compound & symmetry & system & functional & remark & result \\
\hline
Pb₂O₃ (001) & Pnma & 11.7 Å slab & rev-vdW-DF2 & doubtful: the cells may differ in a second way, such as a distortion that only some of them made, so their differences needn't come from the stated change & electron affinity (EA) 4.11 eV \\
ZrCu₂Zn (110) & Fm3̄m & 10.8 Å slab & DFT (PBEsol) & - & specific surface energy 1.90 J/m2 \\